Computed values

a symmetry test for piezoelectricity gives Zn2(NH2)F3 [#62] a maximum energy harvesting figure of merit e31,f²/ε of 0.0 GPa, a piezoelectric d coefficient for hydrostatic loading of 0.0 pC/N, a maximum shear piezoelectric coefficient of 0.0 pC/N and a maximum thickness-shear mode (TSM) coupling k² of 0.0 %. r²SCAN+rVV10 predicts that LuIn8P9S36 [I-4] has a maximum energy harvesting figure of merit e31,f²/ε of 2.4 GPa. a symmetry test for piezoelectricity predicts that CsTa(BO3)2 [R-3m] has a maximum energy harvesting figure of merit e31,f²/ε of 0.0 GPa, a piezoelectric d coefficient for hydrostatic loading of 0.0 pC/N, a maximum shear piezoelectric coefficient of 0.0 pC/N and a maximum thickness-shear mode (TSM) coupling k² of 0.0 %. a symmetry test for piezoelectricity gives Rb2W4O13 [#57] a maximum energy harvesting figure of merit e31,f²/ε of 0.0 GPa, a piezoelectric d coefficient for hydrostatic loading of 0.0 pC/N, a maximum shear piezoelectric coefficient of 0.0 pC/N and a maximum thickness-shear mode (TSM) coupling k² of 0.0 %. a symmetry test for piezoelectricity predicts that KSr2IO6 [#148] has a maximum energy harvesting figure of merit e31,f²/ε of 0.0 GPa, a piezoelectric d coefficient for hydrostatic loading of 0.0 pC/N, a maximum shear piezoelectric coefficient of 0.0 pC/N and a maximum thickness-shear mode (TSM) coupling k² of 0.0 %. a symmetry test for piezoelectricity predicts that ordered Na0.625Li0.375NbO3 [#148] has a maximum energy harvesting figure of merit e31,f²/ε of 0.0 GPa, a piezoelectric d coefficient for hydrostatic loading of 0.0 pC/N, a maximum shear piezoelectric coefficient of 0.0 pC/N and a maximum thickness-shear mode (TSM) coupling k² of 0.0 %.